DFT results

crystal	space group	case	method	theoretical Eg^dir [eV]
In3GaTe4	I-42m, #121	(100)-oriented surface, slab thickness = 12.4 Å	r2SCAN meta-GGA	0.500
Li4CdP2	R-3m	-	HSE06@PBE	2.079
Sn2PbSeTe2	P3m1, #156	-	HSE06@PBE	0.195
GeSi3O8	Cmmm, #65	(100)-oriented surface, slab thickness = 9.1 Å	HSE06@PBE	4.825
β-Ge3N4	P63/m	(0001) surface, 4.7 Å film	HSE06@PBE	1.282
tritantalum pentanitride (Ta3N5)	Cmcm, #63	-	HSE06@PBE	2.636
BiSbSe3	R3m, #160	nanosheet, 3-layer slab	HSEsol	0.511
GaAl2SbAs2	I-4m2, #119	(100)-oriented surface, slab thickness = 4.2 Å	GLLB-SC	2.074